Computed values

## F adatom on a bare GaN(10-10) slab, 1.01 adsorbates per nm²
HSE06-D3//r²SCAN+rVV10 results
remark: not checked against measurements
energy of adsorption, negative when adsorption is favorable: -3.74 eV
adsorption energy referenced to half a gas-phase F2 molecule: -2.96 eV

## the reaction CH3OH* → CH2OH* + H* on Ir(111)
harmonic transition-state theory on r²SCAN+rVV10//rev-vdW-DF2 results
remark: the same calculation in rev-vdW-DF2 missed its lab check on barriers
log10 of the rate constant of the forward reaction in s⁻¹ at 200 °C: 6.5
log10 of the rate constant of the forward reaction in s⁻¹ at 300 °C: 7.7
log10 of the rate constant of the forward reaction in s⁻¹ at 400 °C: 8.5
log10 of the site-normalized backward rate constant in s⁻¹ at unit coverages, 300 °C: 4.8
reactive sticking coefficient at 300 °C (log10): -1.3

## m-HfO2(-111) chlorinated to 9.2 Cl per nm², reaction Hf* + 4 Cl* + 2 H(Me2amd)(g) → Hf vacancy + HfCl2(Me2amd)2(g) + 2 HCl(g) (Me2amd = N,N'-dimethylacetamidinate) at a top Hf atom (originally bonded to 4 O and 3 Cl), A = 1.31 nm² per surface cell
rev-vdW-DF2//r²SCAN+rVV10 results
remark: r2SCAN+rVV10 missed its lab check on which materials etch; includes the strain of a crowded layer; may include a rearrangement of the surface
overall reaction energy, normalised to the number of atoms removed: 0.91 eV

## gaseous AsHMe⁻, singlet, anion of: hydrido(methyl)arsenic
ωB97X-D3(BJ) results
zero-point energy E_ZP: 1.157 eV
lowest normal-mode frequency (harmonic): 204 cm^-1
ω_max (harmonic): 3098 cm^-1

## Os2Al3 in I4/mmm, off-center O on Al's site, the 4e Al site
r²SCAN results
remark: not checked against measurements
formation energy above that of the most favorable O site, at the Os-rich extreme where the formation energy of a native defect falls to zero: 1.35 eV
formation energy above that of the most favorable O site, at the Al-rich extreme where the formation energy of a native defect falls to zero: 3.98 eV
defect formation energy relative to the lowest-energy O site, with chemical potentials halfway between their extremes: 2.66 eV

## Zr_W–V_S complex in free-standing monolayer 2H-WS2
HSE results
remark: depends on the cell's size; such values missed their lab check
transition level ε(+/0) measured from the VBM: -0.16 eV
donor ionization energy (+/0): 2.52 eV
(+1/0) transition level referenced to vacuum: -6.27 eV

## β-Si3N4, nitrogen-site vacancy (VN), N site surrounded by 3 Si atoms averaging 1.73 Å away, m_tot(q = +2) = 1 μB, m_tot(q = +1) = 0 μB
HISS results
remark: one charge is never the lowest (negative U); such values missed their lab check
vertical emission energy for radiative electron capture at charge state +2: 4.14 eV
vertical excitation energy from the VBM to the defect level, initial charge state +2: 2.48 eV

## Cu in Fm-3m, silicon impurity atom on the (111) facet, non-reconstructed (557) slab, (100)-type close-packed steps, terraces 12.4 Å across, Si line density 1/(7.6 Å) along the step, vs. Si substituted for an outermost-layer Cu atom at mid-terrace
RPBE on rescaled PBEsol geometries results
remark: not checked against measurements; sensitive to the k-mesh
site energy for substitution of a step-edge Cu atom: 0.01 eV
site energy E_site of an impurity substituting for an outermost-layer Cu atom at the bottom of the step: 0.13 eV
E_site (solute adatom attached to the step, μ_Cu = E_bulk per atom): 0.33 eV
energy of the terrace adatom site, with the extra Cu atom at its bulk chemical potential: 1.26 eV

## a-InGaZnO4 cooled at a rate of 270 × 10¹² K/s, Ga atom (neighbours O at 1.84, 1.90 and 1.92 Å; H at 1.61 Å; nearest metal Zn at 3.08 Å; 1.62 Å from the defect) at an O vacancy holding two H (charge 0; as two H on metals; the missing O was bonded to 2 Ga and 1 Zn; nearest metals Zn at 1.8 Å, Ga at 2.0 Å, Ga at 2.2 Å, In at 3.6 Å and Zn at 3.7 Å)
LAK on r²SCAN geometries results
remark: such values missed their lab check; a learned potential made the glass; includes a lasting rearrangement of the glass
gallium-71 quadrupolar coupling C_Q: 34.3 MHz
electric-field-gradient (EFG) asymmetry η: 0.11

## alpha-Ta5Si3 in I4/mcm, r2SCAN lattice parameters and atomic positions
r²SCAN + SOC + Boltzmann transport with a constant mean free path results
remark: the same calculation in r2SCAN missed its lab check
Hall carrier density at 295 K from the absolute value of the average Hall coefficient: 1.31 ×10²² cm⁻³
295 K Hall mobility per nm of MFP: 2.60 cm²/Vs

## the aqueous cleavage of the Si-O bond of Si(OSiH3)2(OH)-OSiH3 (a cluster model of SiO2) by H2SO4, 3 further explicit waters, etchant at 1 mol/L, its parts already together, associative path
B3LYP-D4/C-PCM results
remark: this method missed its lab check
free energy rise between the two structures that determine the ωB97M-V barrier (25 °C): 67.0 kJ/mol

## an isolated pair of neutral F and Au atoms, lowest electronic state found
scalar-relativistic r²SCAN results
HOMO energy at 1.2 Å: -5.41 eV
HOMO energy at 1.3 Å: -5.95 eV
HOMO energy at 1.4 Å: -6.41 eV
HOMO energy at 1.5 Å: -6.77 eV
HOMO energy at 1.6 Å: -7.02 eV
HOMO energy at 1.8 Å: -7.23 eV

## Al1 Rh1 in Pm-3m, free-standing (110) nanofilm (thickness 2.32 nm), 11-layer slab
r²SCAN results
remark: this method missed its lab check on elements' work functions
work function Φ: 4.95 eV

## gaseous NiF(dmap), name: (1-dimethylamino-2-propoxo)fluoronickel
ωB97M-V//ωB97X-D3(BJ) results
remark: not checked against measurements; the double hybrid and the other functionals disagree
VEA: 0.48 eV

## m-ZrO2 (-111) slab in vacuum (P21/c, 6 cation layers), no adsorbates
r²SCAN+rVV10 results
remark: not checked against measurements; the k-mesh can miss a band edge
VBM depth below the mean vacuum level of the two faces: 6.85 eV
average electron affinity (EA) of the top and bottom surfaces: 2.96 eV
calculated E_g (counting any surface states): 3.89 eV

## the asymmetric 46.8° grain boundary (1 -12 8)/(14 -3 2) (Σ19) in L12 Al3Sc
RPBE results
remark: not checked against measurements
GB energy: 0.87 J m⁻²